DFT results

HSE06 gives interstitial H near the interface of amorphous Al2O3 on amorphous SiO2 (3.0 Å into the amorphous Al2O3 from interface 1, bonded to 1 O at charge +1, bonded to 2 Al at charge -1) (remark: one site in one model; a metastable level; includes a wider rearrangement of the stack; the H stays a proton, with its electrons on the stack's own atoms; this method missed its lab check) a 0/-1 trap level above the valence band edge of amorphous Al2O3 of 2.85 eV, a thermodynamic transition level (0/-1), energy below the conduction band minimum of amorphous Al2O3 of 2.59 eV, a 0/-1 trap level above the valence band edge of amorphous SiO2 of 3.36 eV and a thermodynamic transition level (0/-1), energy below the conduction band minimum of amorphous SiO2 of 4.11 eV.